{"formula": "amorphous-phase MgSiO₃", "case": "reaction Mg-O + H2 → Mg-H + H-O of one molecule with one Mg-O bond, at one 1.91 Å bond picked for a low transition state, with the attacked Mg bonded to 5 O, and the leaving O to 1 Si and 2 Mg at angles of 88° and 170° to the bond", "xc": "PBE0-D3(BJ) on r2SCAN+rVV10 geometries", "remark": "barely checked against measurements; a learned potential made the glass; other bonds change too; probably about 0.2 eV too low, to judge by coupled cluster on molecules; the search is unsure in glasses with a metal; the attacked bond doesn't fully break", "energy of the transition state with respect to the separated reactants (free molecule and glass) [eV]": 1.13, "barrier to reaction from the molecule's energetically most favourable state beside the bond [eV]": 1.22}
{"formula": "amorphous-phase Al₃O₃N", "case": "reaction Al-N + NH3 → Al-NH2 + H-N of one molecule with one Al-N bond, at one 1.92 Å bond picked as typical, with the attacked Al bonded to 2 O and 2 N, and the leaving N to 4 Al at angles of 100°, 101° and 113° to the bond", "xc": "PBE0-D3(BJ) on r2SCAN+rVV10 geometries", "remark": "barely checked against measurements; a learned potential made the glass; other bonds change too; probably about 0.2 eV too low, to judge by coupled cluster on molecules; the search is unsure in glasses with a metal; includes a lasting rearrangement of the glass", "energy of the transition state with respect to the separated reactants (free molecule and glass) [eV]": 3.21}
{"formula": "hydrogenated amorphous Si network (H₁₂Si₁₀₈) in which 10% of the atoms are H", "case": "reaction Si-H + CH3OH → Si-OCH3 + H2 of one molecule with one Si-H bond, at one 1.49 Å bond picked for a low product, with the attacked Si bonded to 1 H and 3 Si, and the leaving H to 1 Si", "xc": "rev-vdW-DF2 on r2SCAN+rVV10 geometries", "remark": "barely checked against measurements; a learned potential made the glass; some cells of the glass have a lower form; probably about 0.2 eV too low, to judge by coupled cluster on molecules", "energy of the transition state with respect to the separated reactants (free molecule and glass) [eV]": 1.13}
{"formula": "a-BN with sp² hybridization", "case": "reaction B-N + HCl → B-Cl + H-N of one molecule with one B-N bond, lowest found in a search over such bonds", "xc": "r2SCAN on r2SCAN+rVV10 geometries", "remark": "barely checked against measurements; the glass is a bond-switching model; probably about 0.2 eV too low, to judge by coupled cluster on molecules; the molecule may have easier ways to react", "energy of the transition state with respect to the separated reactants (free molecule and glass) [eV]": -0.20}
{"formula": "amorphous ZnSnO3", "case": "reaction Sn-O + H2 → Sn-H + H-O of one molecule with one Sn-O bond, lowest found in a search over such bonds", "xc": "r2SCAN+rVV10", "remark": "barely checked against measurements; a learned potential made the glass; probably about 0.2 eV too low, to judge by coupled cluster on molecules; the search is unsure in glasses with a metal; reducing the cations instead may be far more favourable; the molecule may have easier ways to react; the attacked bond doesn't fully break; the energy may include a settling of the glass; a higher saddle may lie on the way", "energy of the transition state with respect to the separated reactants (free molecule and glass) [eV]": 1.11}
{"formula": "hydroxylated α-Al2O3(0001), with 5.1 terminal OH and 5.1 bridging OH per nm²", "case": "reaction O-H* + ZrCl4 → O-ZrCl3* + HCl (first ligand exchange), 1.37 nm² cell", "xc": "HSE06-D3(BJ)//r2SCAN+rVV10", "remark": "r2SCAN+rVV10 missed its lab check on barriers", "transition-state energy relative to the separated reactants [eV]": -0.89, "back-reaction barrier from the surface-bound products [eV]": 0.21}
{"formula": "Si(111), with one Cl on each top Si atom", "case": "etch step Cl(g) → Cl (on the site's own Si), with the surface's Si-Si and Si-Si (the named bond) parted, and Si-Cl formed (the first reaction of Cl• near the Si-Si back bond of (*Si)2SiCl2; once the site has reacted with 1 Cl2), 1.15 nm² cell", "xc": "rev-vdW-DF2//r2SCAN+rVV10", "remark": "r2SCAN+rVV10 missed its lab check on barriers; an adsorbed atom starts beneath the surface; another bond may react more easily; includes the strain of a crowded layer; semilocal DFT tends to lower or remove radicals' barriers; without the halogen atom's spin-orbit coupling", "transition-state energy relative to the separated reactants [eV]": -0.35}
{"formula": "beta-Si₃N₄ (0001) surface bearing 6.0 NH₂ and 6.0 NH per nm²", "case": "etch step (*N)2(*NH)Si(NH2) + HF(g) + MeOH(g) → (*N)2(*NH)SiF + CH3OH(g) + NH3(g) (HF replacing NH2, with MeOH as the proton's relay), 1.50 nm² cell", "xc": "RPBE//r2SCAN+rVV10", "remark": "r2SCAN+rVV10 missed its lab check on barriers", "transition-state energy relative to the separated reactants [eV]": 0.66, "energy barrier of the back reaction from the adsorbed products [eV]": 1.73}